Computed values

According to r²SCAN, a Cl dopant on a N site (ClN) in wurtzite gallium mononitride in P6$_{3}$mc (with 5.56% chlorine) has a lattice parameter a of 3.234 Å, a unit-cell parameter c of 5.310 Å, an average distance from the impurity site to the 4 nearest atoms of 2.445 Å and a relative change in volume per atom of 5.716 %.

According to GGA-PBEsol, Mg2CdHgSe4 in Cm has an average volume per atom of 27.3 Å3/atom.

According to PET-MAD-S 1.6 (machine-learned potential), NbV$_{2}$W$_{9}$ in Immm has a bulk elastic modulus of 213 GPa.

At the vdW-DF-C09 level, Ni$_{6}$TiSiGe$_{3}$ in P-6m2 (remark: doubtful: it includes the strain energy of another functional's geometry) shows a heat of formation of -0.42 eV per atom.

According to PBEsol+DMFT, Pt$_{4}$Pd$_{7}$Ni in P-3m1 has a highest long-lived on-site d-electron moment in the paramagnetic (PM) phase of 0.666 μB and a largest instantaneous d-shell moment m$_{inst}$ of 1.072 μB.

At the WC level, a neutral vacancy (VAl) (site 2 of 2) in dhcp aluminium in P6$_{3}$/mmc (calculated in a cell of 36 atoms) (remark: doubtful) shows a mean density of states in a window of roughly ±0.4 eV centred on E$_{F}$ of 0.376 states/eV per atom.

According to GGA-PBEsol, a S dopant on a Se site (SSe) (next to 3 Mg and 3 Pb) in MgPbSe$_{2}$ in C2/m (substituted fraction x = 1/16) (remark: doubtful: it relaxed to a cell whose proportions differ from the given one's by over 8%) has a substitution energy E$_{sub}$ of -0.20 eV.

According to PET-OMAD-S (machine-learned potential), a neutral vacant Nb site (VNb) (14-fold site) in Nb$_{3}$Ru$_{4}$Al in P4/mmm (32-atom cell, chemical potentials of the pure elements) has a formation energy E$_{f}$ of 1.14 eV.

According to r2SCAN+rVV10, the (11-20) SrCoSeO$_{6}$ surface in P312 (slab thickness = 4.9 Å) (remark: doubtful: it includes the strain energy of another functional's geometry) has an E$_{surf}$ of 0.78 J m⁻².

According to HSE06, the (110) surface of BaScAuTe3 in Cmcm (8.3 Å film) (remark: doubtful: it includes the strain energy of another functional's geometry) has an E$_{surf}$ of 0.37 J m⁻².

According to GGA-PBEsol, the (110) surface of Ta2Nb2CrN5 in I4mm (6.5 Å film) (remark: not the ground state) has a spin polarization near the Fermi level of -2.51 % and a largest local spin magnetic moment μ$_{spin}$ of 2.566 μB.

At the r²SCAN level, the (100) surface of Ba2ScO4 in I4/mmm (6.2 Å film) shows an electron work function of 4.46 eV.

According to r²SCAN, ordered Mg$_{0.25}$Hg$_{0.25}$Zn$_{0.5}$Te$_{0.25}$Se$_{0.75}$ in P1 has an average volume per atom of 26.6 Å3/atom.

According to r2SCAN+D3(BJ), an As dopant on a S site (AsS) in ordered Sb$_{2}$S$_{0.5}$Se$_{0.5}$Te$_{2}$ in R3m (substituted fraction x = 1/4) has a lattice parameter a of 4.164 Å, a unit-cell parameter c of 59.81 Å, an average distance from the impurity site to the 6 nearest atoms of 2.924 Å and a relative change in volume per atom of -0.781 %.

At the RS-DDH level, SrAl$_{2}$Ge$_{2}$O$_{8}$ in P-3 shows a computed band gap of 7.45 eV.

At the PET-OMAD-S+D3(BJ) (machine-learned potential) level, Ba2Bi2LiAgS2Se4 in Amm2 shows a transverse acoustic velocity v$_{T}$ in polycrystalline form of 2.001 km/s and an elastic Debye temperature θ$_{D}$ of 228.9 K.

At the r²SCAN level, ordered Mg$_{0.5}$Cd$_{1.5}$Hf$_{2}$Pt$_{3}$ in Pm shows a mean density of states in a window of roughly ±0.4 eV centred on E$_{F}$ of 0.413 states/eV per atom and a Mg$_{2}$Hf$_{2}$Pt$_{3}$–Cd$_{2}$Hf$_{2}$Pt$_{3}$ mixing energy (R3m endmembers as reference) of 5.111 meV per atom.

At the r²SCAN level, a neutral vacant Al site (VAl) (4-fold site) in IrAl$_{6}$Si$_{2}$ in P31m (calculated in a cell of 27 atoms) shows an average outward displacement of the defect's nearest neighbors of 0.025 Å and a maximum host-atom displacement Δr$_{max}$ of 0.549 Å.

At the vdW-DF-C09 level, a Sn dopant on a Sb site (SnSb) (4-fold site) in La$_{2}$IrNi$_{4}$Sb$_{3}$ in P-4m2 (with 16.7% tin) shows a mean density of states in a window of roughly ±0.4 eV centred on E$_{F}$ of 0.922 states/eV per atom.

At the GGA-PBEsol level, a neutral vacant O site (VO) (site 1 of 6) in ordered Mg$_{0.5}$Zn$_{0.5}$O in Cm (36-atom cell, chemical potentials of the pure elements) shows a formation energy E$_{f}$ of 5.41 eV.

According to GGA-PBEsol, FeAlSi in I4mm has a lattice parameter a of 3.039 Å and a unit-cell parameter c of 7.791 Å.

According to r²SCAN, the (11-20) surface of Zn4S3Te in R3m (7.8 Å film) has an electron affinity of 3.35 eV.

According to Stillinger-Weber (force field), Zn7S3Te4 in Imm2 has a G$_{H}$ of 32.42 GPa, a modulus of elasticity (Hill average) of 86.45 GPa, a polycrystalline Poisson's ratio ν (Hill average) of 0.333, a longitudinal sound velocity v$_{l}$ (polycrystalline) of 5.033 km/s, a transverse acoustic velocity v$_{T}$ in polycrystalline form of 2.516 km/s and an elastic Debye temperature θ$_{D}$ of 288.8 K.

According to HSE06, the (11-20) surface of Y2ScAlO6 in R-3 (8.2 Å film) has a computed band gap of 5.11 eV.